Calculated properties

1. Ag3CrTi3S8 (R-3m): r²SCAN V_zz(Ti) -2.36 ×10²¹ V/m², titanium electric field gradient (EFG) asymmetry parameter 0.02, Ti NQCC (absolute value) 14.1 MHz, highest Ti NQR frequency 3.02 MHz
2. Ba2Pd6CuSi (C2/m): r²SCAN V_zz(Ba) -1.97 ×10²¹ V/m², barium electric field gradient (EFG) asymmetry parameter 0.77, Ba NQCC (absolute value) 11.2 MHz, highest Ba NQR frequency 6.14 MHz, V_zz(Cu) -5.12 ×10²¹ V/m², copper electric field gradient (EFG) asymmetry parameter 0.17
3. MnCrBr6 (C2/m): r²SCAN+U+rVV10 V_zz(Mn) 0.82 ×10²¹ V/m², manganese electric field gradient (EFG) asymmetry parameter 0.97, Mn NQCC (absolute value) 6.55 MHz, highest Mn NQR frequency 1.74 MHz, V_zz(Cr) -0.32 ×10²¹ V/m², chromium electric field gradient (EFG) asymmetry parameter 0.78
4. AgIn3Sn2S8 (R3m): r²SCAN V_zz(Ag) -1.36 ×10²¹ V/m², silver electric field gradient (EFG) asymmetry parameter 0.00, V_zz(In) -3.00 ×10²¹ V/m², indium electric field gradient (EFG) asymmetry parameter 0.84, In NQCC (absolute value) 56.0 MHz, highest In NQR frequency 8.77 MHz
5. Ra2SrBi2 (Cmc21): r²SCAN+rVV10 V_zz(Sr) 2.51 ×10²¹ V/m², strontium electric field gradient (EFG) asymmetry parameter 0.09, Sr NQCC (absolute value) 18.5 MHz, highest Sr NQR frequency 3.09 MHz
6. Sr6Ge2ON (Fm-3m): r²SCAN+rVV10 V_zz(Sr) -15.0 ×10²¹ V/m², strontium electric field gradient (EFG) asymmetry parameter 0.00, Sr NQCC (absolute value) 111 MHz, highest Sr NQR frequency 18.5 MHz, V_zz(Ge) 0.00 ×10²¹ V/m², V_zz(O) 0.00 ×10²¹ V/m²
7. Cs3Mn2H9 (P63/mmc): r²SCAN V_zz(Mn) -0.52 ×10²¹ V/m², manganese electric field gradient (EFG) asymmetry parameter 0.02, Mn NQCC (absolute value) 4.13 MHz, highest Mn NQR frequency 1.24 MHz
8. SrCuScTeSe2 (Cmcm): r²SCAN+rVV10 V_zz(Sr) -2.46 ×10²¹ V/m², strontium electric field gradient (EFG) asymmetry parameter 0.76, Sr NQCC (absolute value) 18.1 MHz, highest Sr NQR frequency 2.87 MHz, V_zz(Cu) 1.67 ×10²¹ V/m², copper electric field gradient (EFG) asymmetry parameter 0.32
9. Sr2Pd6GeSb (C2/m): r²SCAN V_zz(Sr) 1.30 ×10²¹ V/m², strontium electric field gradient (EFG) asymmetry parameter 0.27, Sr NQCC (absolute value) 9.57 MHz, highest Sr NQR frequency 1.59 MHz, V_zz(Ge) -12.5 ×10²¹ V/m², germanium electric field gradient (EFG) asymmetry parameter 0.44
10. GaBF4 (I-42m): r²SCAN V_zz(Ga) -0.11 ×10²¹ V/m², gallium electric field gradient (EFG) asymmetry parameter 0.00, Ga NQCC (absolute value) 0.454 MHz, highest Ga NQR frequency 0.227 MHz, V_zz(B) -0.016 ×10²¹ V/m², boron electric field gradient (EFG) asymmetry parameter 0.00
11. Cu2Au5Si (Cmcm): r²SCAN V_zz(Cu) 1.31 ×10²¹ V/m², copper electric field gradient (EFG) asymmetry parameter 0.72, Cu NQCC (absolute value) 6.98 MHz, highest Cu NQR frequency 3.78 MHz, V_zz(Si) -1.43 ×10²¹ V/m², silicon electric field gradient (EFG) asymmetry parameter 0.70
12. CaLaFeO4 (C222_1): r²SCAN+U V_zz(Ca) -4.37 ×10²¹ V/m², calcium electric field gradient (EFG) asymmetry parameter 0.86, Ca NQCC (absolute value) 4.31 MHz, highest Ca NQR frequency 0.850 MHz, V_zz(La) -18.5 ×10²¹ V/m², lanthanum electric field gradient (EFG) asymmetry parameter 0.43
13. Bi3Zn2Ta3O14 (R-3m): r²SCAN V_zz(Bi) 23.9 ×10²¹ V/m², bismuth electric field gradient (EFG) asymmetry parameter 0.28, Bi NQCC (absolute value) 243 MHz, highest Bi NQR frequency 40.3 MHz, V_zz(Ta) -16.6 ×10²¹ V/m², tantalum electric field gradient (EFG) asymmetry parameter 0.76
14. C22H14Br2N2 (Pnc2): r²SCAN+rVV10 V_zz(N) -9.94 ×10²¹ V/m², nitrogen electric field gradient (EFG) asymmetry parameter 0.36, N NQCC (absolute value) 4.91 MHz, highest N NQR frequency 4.13 MHz, V_zz(Br) 76.2 ×10²¹ V/m², bromine electric field gradient (EFG) asymmetry parameter 0.12
15. Sr2RhPtAl4 (Amm2): r²SCAN V_zz(Rh) 8.51 ×10²¹ V/m², rhodium electric field gradient (EFG) asymmetry parameter 0.22
16. BaPd2Al (Pmmn): r²SCAN V_zz(Ba) -14.0 ×10²¹ V/m², barium electric field gradient (EFG) asymmetry parameter 0.37, Ba NQCC (absolute value) 79.9 MHz, highest Ba NQR frequency 40.8 MHz, V_zz(Pd) 10.1 ×10²¹ V/m², palladium electric field gradient (EFG) asymmetry parameter 0.43
17. ordered SnSe0.5S1.5 (R-3m): r²SCAN+rVV10 V_zz(Se) -6.65 ×10²¹ V/m², selenium electric field gradient (EFG) asymmetry parameter 0.00, V_zz(S) -5.45 ×10²¹ V/m², sulfur electric field gradient (EFG) asymmetry parameter 0.18, S NQCC (absolute value) 9.15 MHz, highest S NQR frequency 4.60 MHz
18. CaScCr2O8 (I-4m2): r²SCAN+U V_zz(Ca) 1.60 ×10²¹ V/m², calcium electric field gradient (EFG) asymmetry parameter 0.00, Ca NQCC (absolute value) 1.58 MHz, highest Ca NQR frequency 0.338 MHz, V_zz(Sc) 3.64 ×10²¹ V/m², scandium electric field gradient (EFG) asymmetry parameter 0.00
19. Hf6MnRu5 (Immm): r²SCAN V_zz(Mn) -0.76 ×10²¹ V/m², manganese electric field gradient (EFG) asymmetry parameter 0.47, Mn NQCC (absolute value) 6.05 MHz, highest Mn NQR frequency 1.75 MHz
20. C7H14MnO12 (P-1): r²SCAN+U+rVV10 V_zz(Mn) -0.98 ×10²¹ V/m², manganese electric field gradient (EFG) asymmetry parameter 0.53, Mn NQCC (absolute value) 7.82 MHz, highest Mn NQR frequency 2.23 MHz
21. Ag5ZnAl6 (Cmmm): r²SCAN V_zz(Zn) -0.73 ×10²¹ V/m², zinc electric field gradient (EFG) asymmetry parameter 0.15, Zn NQCC (absolute value) 2.16 MHz, highest Zn NQR frequency 0.644 MHz
22. MgPd4Pt3 (C2/m): r²SCAN V_zz(Mg) 0.43 ×10²¹ V/m², magnesium electric field gradient (EFG) asymmetry parameter 0.33, Mg NQCC (absolute value) 2.06 MHz, highest Mg NQR frequency 0.607 MHz
23. C20H13Br2P (P-1): r²SCAN+rVV10 V_zz(P) -12.0 ×10²¹ V/m², phosphorus electric field gradient (EFG) asymmetry parameter 0.22
24. Ca2PdAuAs2 (P-6m2): r²SCAN V_zz(Ca) -0.08 ×10²¹ V/m², calcium electric field gradient (EFG) asymmetry parameter 0.00, Ca NQCC (absolute value) 0.083 MHz, highest Ca NQR frequency 0.018 MHz